Computed values

| Compound | Space group | System | Functional | Remark | Result |
|---|---|---|---|---|---|
| gaseous MgEt2 | - | name: diethylmagnesium | ωB97M-V without VV10//ωB97X-D3(BJ) | - | dipole moment 0.44 D |
| polar orthorhombic (Pca2_1) HfO2, Al on 6.25% of cation sites, Sc on 6.25% of cation sites, compensating O vacancies on 3.12% of O sites | - | σ = 0, Hf28Al2Sc2O62 SQS (one configuration), homogeneous P reversal through P4_2/nmc | r2SCAN | the same calculation in r2SCAN+rVV10 missed its lab check; the tetragonal structure is distorted; real films switch at far lower fields | intrinsic coercive field from the path's steepest slope (forward) 13.4 MV/cm; intrinsic coercive field from the path's steepest slope (backward) 38.4 MV/cm |
| Ni1 Si2 | Fm-3m | free-standing (111) nanofilm (thickness 2.18 nm), atomic layers: 21, termination: Si on Ni (both faces), unrelaxed first interlayer spacing: 0.78 Å, temperature: 300 K, current direction: [10-1] | RPBE on rescaled r2SCAN geometries | not checked against measurements | ballistic conductance per width (Fermi level shifted by -0.2 eV) 12.8 G₀/nm; ballistic conductance per width (Fermi level shifted by -0.1 eV) 13.6 G₀/nm; ballistic conductance per width (Fermi level shifted by +0.1 eV) 15.6 G₀/nm; ballistic conductance per width (Fermi level shifted by +0.2 eV) 16.8 G₀/nm |
| bare (0001) face of ruthenium | - | (1,3-cyclohexadiene)(p-cymene)ruthenium adsorbed on a full inhibitor layer of acetylacetone (enol) (bound by Hacac → C5H7O2* + ½ H2; 2.5 per nm²), simulation cell cross-section 1.57 nm² | optB88-vdW//r2SCAN+rVV10 | not checked against measurements | molecular adsorption energy (negative if bound) -1.23 eV |
| amorphous In-Zn mixed oxide with a molar In-to-Zn ratio of 2:1 | - | In atom (neighbours O at 2.08, 2.08, 2.10 and 2.24 Å; nearest metal Zn at 3.18 Å; 1.9 Å from the defect) with the most spin in its sphere at an O vacancy (charge +1; the missing O was bonded to 3 In; nearest metals In at 1.9 Å, In at 2.1 Å, In at 2.2 Å, Zn at 3.5 Å and Zn at 3.6 Å) | LAK on r2SCAN geometries | not checked against measurements; a learned potential made the glass; the structure isn't a minimum in HSE06; it may ionize in a larger cell; the isotropic part lacks core polarization; this form is never the stable one in HSE06 | isotropic ¹¹⁵In hyperfine coupling 2076 MHz; principal ¹¹⁵In hyperfine value (smallest in size) 2007 MHz; principal ¹¹⁵In hyperfine value (middle in size) 2011 MHz; principal ¹¹⁵In hyperfine value (largest in size) 2211 MHz |
| amorphous InGaZnO4 surface with an OH density of 6.9 nm⁻² | - | bis(ethylcyclopentadienyl)ruthenium adsorbed, simulation cell cross-section 1.16 nm² | r2SCAN+rVV10 | crowded by its periodic images; one patch of a glass that a learned potential made; the slab has a lower form | change in the cell's dipole moment on adsorption (positive if its positive end points outward) 0.26 e Å; zero-point correction to the adsorption energy 0.04 eV; harmonic entropy of adsorption (250 °C, 1 bar) -191 J/(mol K) |
| gas-phase dissociative ionization e⁻ + Ga(MeCp)Me2 → Ga(MeCp)Me + CH3⁺ + 2 e⁻ | - | - | PBE0-D3(BJ)//ωB97X-D3(BJ) | not checked against measurements | thermochemical threshold energy at 0 K 13.05 eV |
| zincite (ZnO) | - | oxygen divacancy (V_O–V_O), spin state with total moment 1 μB for defect charge +3 and 0 μB for defect charge +2 | HISS | one charge is never the lowest (negative U); the pair isn't bound at some charges; such values missed their lab check | relaxation energy (charge +3, from the geometry of charge +2) 1.22 eV; Huang Rhys factor (charge +3, from the geometry of charge +2) 77; effective phonon energy (charge +3, along the +3/+2 configuration coordinate) 14 meV; relaxation energy (charge +2, from the geometry of charge +3) 1.19 eV; Huang Rhys factor (charge +2, from the geometry of charge +3) 55; effective phonon energy (charge +2, along the +3/+2 configuration coordinate) 19 meV |
| one molecule of CH4 on freestanding holey graphene with one carbon hexagon removed and the 6 C atoms bordering the hole exchanged for N | - | at the transition state for permeation | r2SCAN+rVV10 | the molecule can also react with the sheet | harmonic wavenumber of the guest with the sheet held still (13th highest mode) 192 cm-1; harmonic wavenumber of the guest with the sheet held still (14th highest mode) 106 cm-1; imaginary wavenumber along the path with the sheet held still 173 cm-1 |
| OH-terminated amorphous SiO2 (4.1 OH nm⁻²) | - | etch step (*O)2SiF2 + CF2(g) → (*O)SiF2-CF2-*O (CF2 inserting into the Si-O back bond; once the site has reacted with 1 HF), Si–F = 1.57/1.58 Å and Si–O = 1.59/1.61 Å for one Si of the site before scission of its 1.61 Å bond, 1.45 nm² supercell | r2SCAN+rVV10 | not checked against measurements; one patch of a glass that a learned potential made; one site of one small amorphous model; the surface is metastable, as it has a lower form | adsorption energy before reaction (negative if bound) -0.39 eV; reaction energy (from the separated reactants to the product) -0.99 eV; reaction energy (from the separated reactants to the product, at the best site found) -1.08 eV |
| the gas-phase dissociation AlCl(NH2)2⁺ → Al(NH2)2⁺ + Cl | - | - | ωB97M-V//ωB97X-D3(BJ) | not checked against measurements | dissociation energy at 0 K 2.38 eV |
| HfF4 (100) with one HfF4 unit added | - | reaction Hf(CH3)* + F* + Al(CH3)3(g) → Hf(CH3)2* + AlF(CH3)2(g) at the added Hf atom (originally bonded to 6 F), 1.52 nm^2 surface supercell | r2SCAN+rVV10 | not checked against measurements | reaction energy of the ligand's uptake 0.29 eV |
| B(NH2)(OH)–NHB(NH2)2 in aqueous solution | - | initial state, bond at the dash not yet attacked | B3LYP-D4/C-PCM | - | B-N distance (bond to the leaving group) 1.435 Å |
| gaseous BiH2(NiPr2) | - | - | PBE0-D3(BJ) | - | shortest Bi-H distance (centre to ligand) 1.790 Å; longest Bi-H distance (centre to ligand) 1.808 Å; Bi-N distance (centre to ligand) 2.136 Å; intrinsic atomic orbital charge on the central Bi 0.57 e; Bader charge on the central Bi 1.07 e |
| fluorine-modified In2O3(111) (bixbyite, bare starting surface, 1.7 substitutions/nm², each replacing one O with 2 F) | - | removal of one surface atom as InF3(g), 1.78 nm^2 surface supercell | RPBE//r2SCAN+rVV10 | not checked against measurements; an upper bound | removal energy (at the easiest site found, with any ligands taken from the surface) 4.88 eV |
| Sr in place of Hf at the 180° domain wall on (010) in polar orthorhombic (Pca21) Hf0.5Zr0.5O2 | - | with the tetragonal pattern kept and the polar layers in register, cations ordered in planes that alternate along c, charge -2, defect at (0, 0, 0) of the non-polar parent's cell, one defect per 53 Å² of wall, wall moving with oxygen staying in its cation tetrahedron | LDA on r2SCAN+rVV10 geometries | not checked against measurements; the wall slides freely from some places; uncorrected for its images' field, which can attract the wall | highest overall climb for the wall to pass the defect (easier direction) 0.476 eV; highest overall climb for the wall to pass the defect (harder direction) 0.526 eV |
| hydroxylated monoclinic ZrO2(-111), with 4.5 bridging OH per nm² | - | C atom (in C4H9S; bonded to 2 H and 2 C; one of 2 alike) of reacted BuSH (split into C4H9S (on Zr) and H (on O)), coverage 0.75 per nm² | r2SCAN ΔSCF on r2SCAN+rVV10 geometries | not checked against measurements; other products may be lower | core-level C 1s binding-energy shift (relative to C bonded to 2 H and 2 C in gaseous BuSH, 1.52 and 1.53 Å from its heavy neighbours) -1.49 eV; initial-state part of the C 1s shift (relative to C bonded to 2 H and 2 C in gaseous BuSH, 1.52 and 1.53 Å from its heavy neighbours) -0.28 eV; final-state (screening) part of the C 1s shift (relative to C bonded to 2 H and 2 C in gaseous BuSH, 1.52 and 1.53 Å from its heavy neighbours) -1.21 eV |
| a-InGaZnO (In:Ga:Zn = 1:3:2) | - | O atom (bonded to 1 In, 1 Ga and 1 Zn; 3.83 Å from the defect) at interstitial H (charge +1; as a hydroxyl; nearest metals Ga at 2.4 Å, In at 2.7 Å, In at 2.7 Å, Ga at 3.0 Å and Zn at 3.3 Å) | r2SCAN | such values missed their lab check; a learned potential made the glass; the sign means little, as η is near 1 | quadrupole coupling C_Q of ¹⁷O -4.33 MHz; field-gradient asymmetry η 1 |
| Ti-doped t-Hf0.5Zr0.5O2 (P42/nmc, 6.25% Ti on cation sites) | - | epitaxial constraint: polar phase (001), biaxial strain -2%, orientation of lowest energy for this phase, 1 SQS, Hf15Zr15Ti2O64 | r2SCAN | not checked against measurements; the tetragonal cell has distorted in this method | shortest edge of the pseudocubic cell 4.930 Å; middle edge of the pseudocubic cell 5.160 Å; longest edge of the pseudocubic cell 5.167 Å |
| Pca2₁ Hf0.5Zr0.5O2 with 12.5% Ti on the cation sites | - | zero stress, single Hf14Zr14Ti4O64 SQS cell, homogeneous polarization switching with polar and spacer layers interchanged | r2SCAN+rVV10 | this method missed its lab check; another path to the same state is lower; real films switch at far lower fields | intrinsic coercive field from the path's steepest slope (forward) 10.2 MV/cm; intrinsic coercive field from the path's steepest slope (backward) 10.3 MV/cm |
| In2S3 monolayer in the α-In2Se3 structural family | - | relaxed from a polar start, fourfold metal below and sixfold above | r2SCAN+rVV10 | not checked against measurements; another form is lower than the polar one | calculated band gap 1.6 eV |
| Mo native oxide, modeled as a-MoO3 with 4.1 OH/nm² | - | reaction O-H* + Ru(dmbd)(CO)3 → O-Ru(CO)3(dmbd·H)* (Ru(dmbd)(CO)3 = tricarbonyl(2,3-dimethylbutadiene)ruthenium), simulation cell cross-section 1.46 nm² | HSE06-D3(BJ)//r2SCAN+rVV10 | not checked against measurements; a structure isn't fully relaxed; its electronic state is in doubt; one patch of a glass that a learned potential made | reaction energy (from the separated reactants to the adsorbed products, with the surface annealed) -1.21 eV |
| amorphous HfO2 surface with an OH density of 6.7 nm⁻² | - | HfI4 adsorbed on a full inhibitor layer of bis(dimethylamino)dimethylsilane (bound by SiMe2(NMe2)2 + H* → SiC4H12N* + C2H7N; 1.7 per nm²), less one molecule per cell,, simulation cell cross-section 1.19 nm² | transition-state theory on ωB97M-V//r2SCAN+rVV10 | not checked against measurements; one patch of a glass that a learned potential made; with estimated vibrations | Arrhenius activation energy of molecular desorption (250 °C) 1.51 eV; log10 of the rate constant of molecular desorption in s⁻¹ (150 °C) 1.3; log10 of the rate constant of molecular desorption in s⁻¹ (250 °C) 4.7; log10 of the rate constant of molecular desorption in s⁻¹ (350 °C) 7.0 |
| the gas-phase reaction Sb(OiPr)3 + H2O → Sb(OH)(OiPr)2 + iPrOH | - | - | PBE0-D3(BJ) | not checked against measurements; the barrier from the reactants' complex may be much higher | activation enthalpy at 298 K (one step, from separated reactants) 25.5 kJ/mol; activation entropy at 298 K and 1 bar (one step, from separated reactants) -165 J/(mol K) |